Task: estimate the rev-vdW-DF2 result for the (101) surface of NaMgAs in P4/nmm (11.2 Å film).
Answer: IP 4.97 eV

Task: estimate the DFT-PBE result for the rhombohedral ZnHgSeTe (11-20) surface in R3m, No. 160 (4.2 Å film).
Answer: IP 5.30 eV

Q: What does DFT-PBEsol give for the rhombohedral Zn2PI (11-20) surface in R3m, No. 160 (8.1 Å film)?
A: The IP is 5.46 eV.

Task: estimate the HSE06@PBE result for the (010) surface of InAl2PAs2 in Cm (8.1 Å film).
Answer: IP 5.74 eV

Q: What does DFT-PBE give for the trigonal AlInN2 (11-20) surface in P3m1, No. 156 (9.9 Å film)?
A: The IP is 5.16 eV.

Q: What does DFT (LDA) give for the rhombohedral InScO3 (11-20) surface in R3c, No. 161 (10.7 Å film)?
A: The IP is 6.84 eV.

Q: What does DFT-PBE give for the orthorhombic Na2SeO4 (010) surface in Fddd, No. 70 (7.8 Å film)?
A: The IP is 6.88 eV.

Task: estimate the rSCAN result for the 2H-Ge (0001) surface (13.4 Å film, hydrogen-capped).
Answer: IP 4.50 eV

Experimentally, Nb2O5 (phase not stated) has an ionisation energy of 7.79 eV.
Q: What does revTPSS give for a sheet of Nb2O5 in P21/m (2 layers)?
A: The IP is 9.24 eV.

Task: estimate the DFT-PBEsol result for Br_S (site 4 of 5) in a sheet of MoW2S5Se (1 in 15) (remark: doubtful).
Answer: IP 4.48 eV

Q: What does AM05 give for the trigonal In3PAs2 (11-20) surface in P3m1, No. 156 (6.5 Å film)?
A: The IP is 4.94 eV.

Task: estimate the DFT-PBE result for the w-BN (11-20) surface in P6_3mc, No. 186 (7.7 Å film).
Answer: IP 6.63 eV